DFT results

| compound | functional | remark | σ of the lowest single-hop Em over sites (H transfer from metal to metal, charge -1) [eV] |
|---|---|---|---|
| H_i defect in amorphous Sn-Zn oxide, cation ratio Sn:Zn = 1:1 | DD-PBE0 | a learned potential made the glass; not checked against measurements; in r2SCAN it would probably ionise first at some sites | 0.47 |